compound, symmetry, functional, result
Na₂Sr₆Rh, Fm-3m, r²SCAN, CIELAB lightness L* 81; a* 2; CIE 1976 b* coordinate 14; C*_ab 14
Y₂ScPd, P4/mmm, r²SCAN, μ_0M 0.21 T; P(E_F) 25 %
LiTlCaF₆, P4₂nm, r²SCAN, V_zz at the Li nucleus -0.033 ×10²¹ V/m²; η of the EFG at Li 0.81; magnitude of the Li quadrupole coupling constant 0.032 MHz; highest Li NQR frequency 0.017 MHz; V_zz at the Tl nucleus 10.8 ×10²¹ V/m²; η of the EFG at Tl 0.65
InAlCl₆, C2, r2SCAN+rVV10 shifted to the HSE06 gap, long-wavelength index of refraction 1.81; electronic dielectric constant 3.27; refractive index n (λ = 589 nm) 1.84; long-wavelength refractive-index anisotropy 0.043; birefringence at 589 nm 0.048; V_d 40
HfFeCo, Imma, r²SCAN, V_zz at the Co nucleus -3.51 ×10²¹ V/m²; η of the EFG at Co 0.14; magnitude of the Co quadrupole coupling constant 35.7 MHz; highest Co NQR frequency 7.63 MHz
C₈H₉IO₂, Cmc2₁, r2SCAN+rVV10, number of electrons in occupied 2p states per C atom 2.7; occupied C 2p band centre relative to the VBM -5.11 eV; number of electrons in occupied 1s states per H atom 0.6; occupied H 1s band centre relative to the VBM -5.40 eV; number of electrons in occupied 2p states per O atom 4.1; occupied O 2p band centre relative to the VBM -4.73 eV
Ba₂PtIrN₂, Pmmm, r²SCAN, CIELAB lightness L* 68; a* 6; CIE 1976 b* coordinate 8; C*_ab 10
NaIn5Br6, C2/m, r2SCAN+rVV10, splitting of the top two valence bands 0.46 eV